Q: What does PET-OMat-S (machine-learned potential) give for Nb3ZrC2N2 (No. 123) (remark: without LO-TO splitting)?
A: The highest optical phonon frequency at Γ is 608 cm^-1.

Task: estimate the DFT-LDA result for MgZn2S3 (I-4m2).
Answer: calculated minimum direct energy gap 2.232 eV

Task: estimate the HSE06 hybrid DFT result for the manganese mercury telluride Mn3HgTe4 (No. 1) (+1.5% uniaxial strain along [010]).
Answer: magnetic moment per atom 0.00 μ_B/atom

Q: What does r2SCAN meta-GGA give for the vanadium niobium carbide VNbC2 (No. 141) (on the lattice of TaNbC2)?
A: The D(E) averaged from about 0.2 eV below to about 0.2 eV above EF is 0.582 states/eV per atom.

Q: What does r2SCAN meta-GGA give for the zirconium tin oxide ZrSn2O6 (No. 162) (remark: without LO-TO splitting)?
A: The highest optical phonon frequency at Γ is 715 cm^-1.

Q: What does revTPSS give for SrCO3 (No. 12) (remark: doubtful: it includes the strain energy of another functional's geometry)?
A: The formation energy from the elements is -2.25 eV/atom.
In experiments on SrCO3 (Pnma), the formation enthalpy is -290 kcal/mol (298 K).

Task: estimate the PET-OMat-S+D3(BJ) (machine-learned potential) result for ordered AgGa0.5Al0.5O2 (No. 82) (remark: doubtful: the cell is unstable against strain in DFT).
Answer: shear modulus (VRH average) 25.86 GPa, isotropic Young's modulus in the Voigt–Reuss–Hill (VRH) scheme 71.97 GPa, elastic stiffness c11 154.7 GPa, elastic stiffness c12 103.2 GPa, elastic stiffness c13 97.72 GPa and elastic stiffness c33 112.6 GPa

Task: estimate the PET-OMAD-S (machine-learned potential) result for the cesium lutetium oxide CsLuO2 (No. 194) (remark: without LO-TO splitting).
Answer: highest optical phonon frequency at Γ 448 cm^-1

Task: estimate the HSE06 hybrid DFT result for AlBN2 (No. 8) (-0.75% biaxial strain in the (001) plane).
Answer: calculated energy band gap 4.21 eV

Q: What does MS2 give for Ga2BeSiN4 (No. 121)?
A: The calculated minimum direct energy gap is 3.448 eV.

Q: What does vdW-DF-C09 give for the zirconium palladium phosphide ZrPdP (No. 189)?
A: The D(E) averaged from about 0.2 eV below to about 0.2 eV above EF is 0.693 states/eV per atom.

Task: estimate the DFT (PBEsol) result for Al6MoWCo4 (I4/mmm).
Answer: atomic volume 12.5 Å^3/atom

Task: estimate the OFR2 result for intermetallic MoNi5 (No. 65) (at 8 GPa).
Answer: D(E) averaged from about 0.2 eV below to about 0.2 eV above EF 0.884 states/eV per atom

Q: What does HSE06 hybrid DFT give for LiAlF4 (Cmmm)?
A: The calculated minimum direct energy gap is 10.15 eV.

Task: estimate the r2SCAN meta-GGA result for LaSc2InN4 (I4/mmm) (on the lattice of YSc2InN4).
Answer: D(E) averaged from about 0.2 eV below to about 0.2 eV above EF 0.141 states/eV per atom

Task: estimate the HSE06 hybrid DFT result for the strontium tin lead silicide Sr2SnPbSi (No. 6) (+2.4% biaxial strain in the (010) plane, other dimensions held).
Answer: D(E) averaged from about 0.2 eV below to about 0.2 eV above EF 0.341 states/eV per atom, strain energy per atom 10.70 meV/atom and average in-plane normal stress (+ tensile, − compressive) 2.109 GPa